Calculated properties

compound, space group, case, functional, remark, result
trigonal Au2Ag7, P-31m, -, DFT (PBEsol), doubtful, N(E) within ~0.4 eV of EF 0.277 states/eV per atom
TiNbCSn, P-6m2, "Ga substituting for Sn (next to 6 Nb and 6 Sn), 1 in 8", BEEF-vdW, -, substitutional energy -0.65 eV
Ni2AlSi2Ge, P21, -, DFT (r2SCAN), -, N(E) within ~0.4 eV of EF 0.199 states/eV per atom; energy relative to the composition-weighted average of Ni2AlGe3 and Ni2AlSi3 in their C2221 forms 4.550 meV/atom
double perovskite La2FeCoO6, R-3, "Pb_Co center, 1 in 4", DFT (r2SCAN), -, total spin magnetic moment of the cell 19 μ_B; largest local spin magnetic moment μ_spin 3.817 μ_B
trigonal Y3Au2Al3, P31m, "Cd_Au center, 1 in 6", DFT (r2SCAN), -, N(E) within ~0.4 eV of EF 0.639 states/eV per atom
tetragonal Rh2NiAl3, P4/mmm, "(101) surface, 11.2 Å film", OFR2, doubtful: it includes the strain energy of another functional's geometry, surface energy γ 2.49 J/m2
hexagonal Ti2PtNiAl2, P-6m2, "Al_Pt^{0} center, 36-atom cell, from the pure elements", r²SCAN+SOC, doubtful, energy of formation 1.80 eV
FrNa2Bi, -, "(010) film, about 8 Å thick (on the ordered crystal's own axes), with Li for the outermost Na", DFT (PBEsol), -, mean nearest-neighbour distance 3.114 Å; thickness excluding van der Waals radii 5.709 Å; substituent–host NN distance in the slab 2.932 Å
hexagonal Nb4SnC2P, P-6m2, "Al_Sn center, 1 in 4", MS1, doubtful: it includes the strain energy of another functional's geometry, substitutional energy -0.17 eV
trigonal Ti4Si2CN, P-3m1, "Ge_Si center, 1 in 8", hybrid DFT (HSE06), -, N(E) within ~0.4 eV of EF 0.325 states/eV per atom
Ti4AuInN2, P-6m2, "Si substituting for In, 1 in 4", DFT (r2SCAN), -, lattice parameter along the a axis 3.042 Å; c lattice constant 13.59 Å; average distance from the dopant site to its 12 nearest neighbors 2.956 Å; per-atom volume change ΔV/V0 -1.901 %
CrMnRuAs, F-43m, -, hybrid DFT (HSE06), doubtful, magnetic moment per atom 0.45 μB per atom